Calculated properties

Q: What does r2SCAN meta-GGA give for the (1 0 1) face of Rh5FeMg4 (space group P4/mmm, #123) (12.0 Å slab)?
A: The work function is 3.73 eV.

Q: What does SG4 give for La2NiN2 (space group I4/mmm)?
A: The density of states within about 0.4 eV of the Fermi level is 0.424 states/eV per atom.

Task: estimate the MS-B86bl result for Zn substituting for In in PdNiIn4 (space group Fmmm) (1 in 16).
Answer: density of states within about 0.4 eV of the Fermi level 0.433 states/eV per atom

Task: estimate the r2SCAN meta-GGA result for Pt substituting for Fe in ScFeGe (space group P4/nmm) (1 in 8).
Answer: density of states within about 0.4 eV of the Fermi level 0.589 states/eV per atom, spin polarisation near the Fermi level -38.04 %, net spin moment of the cell 19.99 μB and largest spin moment on one atom 2.953 μB